First-principles data

[PBEsol] AgLa₂Ba in P4mm, No. 99: density of states within about 0.2 eV of the Fermi level = 1.243 states/eV per atom, mean Fermi velocity = 2.749 10⁵ m/s, shear modulus (Hill average) = 14.31 GPa, Young's modulus (Hill average) = 36.01 GPa, elastic constant C11 = 44.33 GPa, elastic constant C12 = 12.58 GPa
[HSE06] AgAl7 in Fm-3m: density of states within about 0.2 eV of the Fermi level = 0.288 states/eV per atom
[LDA] LaAl in Pm3̄m, No. 221: density of states within about 0.2 eV of the Fermi level = 0.460 states/eV per atom, mean Fermi velocity = 3.930 10⁵ m/s
[LDA] C38-type AlMnGe, +2% equibiaxial strain in (110), other strain components zero: density of states within about 0.2 eV of the Fermi level = 0.512 states/eV per atom, spin polarisation near the Fermi level = -3.76 %, largest spin moment on one atom = 2.243 μB, energy relative to the unstrained cell = 10.12 meV/atom, mean in-plane stress, positive in tension = 5.918 GPa [experimental value: unstrained AlMnGe (Cu2Sb type, P4/nmm): ordered moment = 1.7 μB (for Mn, M(I) site)]